| compound | method | remark | result |
|---|---|---|---|
| In0.125Al0.875As/Al0.625Ga0.375As0.9375Sb0.0625 on GaAs(001) | HSE06+SOC | - | conduction band step from In0.125Al0.875As to Al0.625Ga0.375As0.9375Sb0.0625 0.134 eV; valence band step from Al0.625Ga0.375As0.9375Sb0.0625 to In0.125Al0.875As -0.222 eV; calculated band gap of In0.125Al0.875As 1.869 eV; calculated band gap of Al0.625Ga0.375As0.9375Sb0.0625 1.781 eV |
| LaSc0.25In0.75O3/KNbO3 on KNbO3(001) | a dielectric-dependent hybrid+SOC | this method failed a lab check: barrier for electrons | conduction band step from LaSc0.25In0.75O3 to KNbO3 -2.735 eV |
| K0.5Na0.5Ta0.75Nb0.25O3–KNbO3 heterointerface on SrTiO3(001) | a dielectric-dependent hybrid+SOC | this method failed a lab check: barrier for electrons | conduction band step from K0.5Na0.5Ta0.75Nb0.25O3 to KNbO3 -0.618 eV |
| GaSb0.5625P0.4375–GaSb0.75As0.25 heterointerface on InP(001) | HSE06+SOC | - | conduction band step from GaSb0.5625P0.4375 to GaSb0.75As0.25 -0.096 eV; valence band step from GaSb0.75As0.25 to GaSb0.5625P0.4375 -0.272 eV; calculated band gap of GaSb0.5625P0.4375 1.002 eV; calculated band gap of GaSb0.75As0.25 0.634 eV |
| Al0.8125In0.1875P–AlSb0.125P0.875 heterointerface on GaAs(001) | HSE06+SOC | - | conduction band step from Al0.8125In0.1875P to AlSb0.125P0.875 -0.092 eV; valence band step from AlSb0.125P0.875 to Al0.8125In0.1875P -0.343 eV; calculated band gap of Al0.8125In0.1875P 2.039 eV; calculated band gap of AlSb0.125P0.875 1.603 eV |
| AgNbO3–KNbO3 heterointerface on KNbO3(001) | a dielectric-dependent hybrid+SOC | this method failed a lab check: barrier for electrons | conduction band step from AgNbO3 to KNbO3 -0.014 eV |
| Ga0.25Al0.75N–Ga0.625Al0.375N heterointerface on AlN(0001) | HSE06+SOC | - | conduction band step from Ga0.25Al0.75N to Ga0.625Al0.375N -0.513 eV; calculated band gap of Ga0.25Al0.75N 5.042 eV; calculated band gap of Ga0.625Al0.375N 4.133 eV |
| Cd0.5Hg0.5S–Mg0.5Cd0.5S heterointerface on Zn0.375Mg0.625Se(001) | HSE06+SOC | - | conduction band step from Cd0.5Hg0.5S to Mg0.5Cd0.5S 1.206 eV; valence band step from Mg0.5Cd0.5S to Cd0.5Hg0.5S 0.736 eV; calculated band gap of Cd0.5Hg0.5S 1.141 eV; calculated band gap of Mg0.5Cd0.5S 3.083 eV |
| β-AlGaO3/β-Al0.25Ga1.75O3 on β-Al0.25Ga1.75O3(001) | a dielectric-dependent hybrid+SOC | - | conduction band step from β-AlGaO3 to β-Al0.25Ga1.75O3 -0.732 eV; calculated band gap of β-AlGaO3 6.114 eV; calculated band gap of β-Al0.25Ga1.75O3 5.297 eV |
| In0.6875Ga0.3125As0.5Sb0.5–Al0.8125In0.1875Sb heterointerface on Al0.8125In0.1875Sb(001) | HSE06+SOC | - | conduction band step from In0.6875Ga0.3125As0.5Sb0.5 to Al0.8125In0.1875Sb 1.239 eV; valence band step from Al0.8125In0.1875Sb to In0.6875Ga0.3125As0.5Sb0.5 0.142 eV; calculated band gap of In0.6875Ga0.3125As0.5Sb0.5 0.101 eV; calculated band gap of Al0.8125In0.1875Sb 1.482 eV |
| CaSn0.25Zr0.75O3–KNb0.75Ta0.25O3 heterointerface on SrTiO3(001) | a dielectric-dependent hybrid+SOC | this method failed a lab check: barrier for electrons | conduction band step from CaSn0.25Zr0.75O3 to KNb0.75Ta0.25O3 -3.199 eV |
| Ga0.125Al0.875P–Ga0.5625Al0.4375P heterointerface on Ga0.125Al0.875P(001) | HSE06+SOC | - | conduction band step from Ga0.125Al0.875P to Ga0.5625Al0.4375P 0.238 eV; valence band step from Ga0.5625Al0.4375P to Ga0.125Al0.875P -0.273 eV; calculated band gap of Ga0.125Al0.875P 2.245 eV; calculated band gap of Ga0.5625Al0.4375P 2.210 eV |
| AlSb/In0.5Al0.5As0.5Sb0.5 on AlSb(001) | HSE06+SOC | - | conduction band step from AlSb to In0.5Al0.5As0.5Sb0.5 -0.612 eV; valence band step from In0.5Al0.5As0.5Sb0.5 to AlSb 0.022 eV; calculated band gap of AlSb 1.543 eV; calculated band gap of In0.5Al0.5As0.5Sb0.5 0.953 eV |
| Cd0.625Mg0.375S0.125Te0.875–CdTe heterointerface on CdTe(001) | HSE06+SOC | - | conduction band step from Cd0.625Mg0.375S0.125Te0.875 to CdTe -0.135 eV; valence band step from CdTe to Cd0.625Mg0.375S0.125Te0.875 -0.229 eV; calculated band gap of Cd0.625Mg0.375S0.125Te0.875 1.630 eV; calculated band gap of CdTe 1.266 eV |
| Al0.875Ga0.125P0.9375Sb0.0625–Ga0.5Al0.5As heterointerface on GaAs(001) | HSE06+SOC | - | conduction band step from Al0.875Ga0.125P0.9375Sb0.0625 to Ga0.5Al0.5As 0.613 eV; valence band step from Ga0.5Al0.5As to Al0.875Ga0.125P0.9375Sb0.0625 -0.324 eV; calculated band gap of Al0.875Ga0.125P0.9375Sb0.0625 1.668 eV; calculated band gap of Ga0.5Al0.5As 1.956 eV |
| Ge–GaP0.5625As0.4375 heterointerface on GaAs(110) | HSE06+SOC | this method failed a lab check: barrier for electrons | conduction band step from Ge to GaP0.5625As0.4375 0.197 eV |
| Zn0.625Mg0.375O–Zn0.8125Mg0.1875O heterointerface on GaN(0001) | HSE06+SOC | - | conduction band step from Zn0.625Mg0.375O to Zn0.8125Mg0.1875O -0.292 eV; calculated band gap of Zn0.625Mg0.375O 3.332 eV; calculated band gap of Zn0.8125Mg0.1875O 2.844 eV |
| Zn0.4375Hg0.5625S–ZnSe heterointerface on ZnSe(001) | HSE06+SOC | - | conduction band step from Zn0.4375Hg0.5625S to ZnSe 1.142 eV; valence band step from ZnSe to Zn0.4375Hg0.5625S -0.219 eV; calculated band gap of Zn0.4375Hg0.5625S 1.400 eV; calculated band gap of ZnSe 2.323 eV |
| LaIn0.75Ga0.25O3–KNbO3 heterointerface on LaIn0.75Ga0.25O3(001) | a dielectric-dependent hybrid+SOC | this method failed a lab check: barrier for electrons | conduction band step from LaIn0.75Ga0.25O3 to KNbO3 -2.000 eV |
| Ag0.5Na0.5SbO3–SrTiO3 heterointerface on SrTiO3(001) | a dielectric-dependent hybrid+SOC | this method failed a lab check: barrier for electrons | conduction band step from Ag0.5Na0.5SbO3 to SrTiO3 1.687 eV |
| Na0.5K0.5NbO3–Ag0.5Na0.5TaO3 heterointerface on SrTiO3(001) | a dielectric-dependent hybrid+SOC | this method failed a lab check: barrier for electrons | conduction band step from Na0.5K0.5NbO3 to Ag0.5Na0.5TaO3 0.842 eV |
| Al0.8125Ga0.1875As0.75Sb0.25–Ga0.75In0.25As heterointerface on GaAs(001) | HSE06+SOC | - | conduction band step from Al0.8125Ga0.1875As0.75Sb0.25 to Ga0.75In0.25As -0.374 eV; valence band step from Ga0.75In0.25As to Al0.8125Ga0.1875As0.75Sb0.25 -0.095 eV; calculated band gap of Al0.8125Ga0.1875As0.75Sb0.25 1.419 eV; calculated band gap of Ga0.75In0.25As 0.950 eV |
| InAs0.5625Sb0.4375/In0.625Al0.25Ga0.125Sb on InAs0.5625Sb0.4375(001) | HSE06+SOC | a layer has next to no gap | conduction band step from InAs0.5625Sb0.4375 to In0.625Al0.25Ga0.125Sb 0.770 eV; valence band step from In0.625Al0.25Ga0.125Sb to InAs0.5625Sb0.4375 -0.223 eV; calculated band gap of InAs0.5625Sb0.4375 0.028 eV; calculated band gap of In0.625Al0.25Ga0.125Sb 0.575 eV |
| AlP–Ga0.375Al0.625P heterointerface on GaAs0.1875P0.8125(001) | HSE06+SOC | - | conduction band step from AlP to Ga0.375Al0.625P 0.210 eV; valence band step from Ga0.375Al0.625P to AlP -0.240 eV; calculated band gap of AlP 2.229 eV; calculated band gap of Ga0.375Al0.625P 2.198 eV |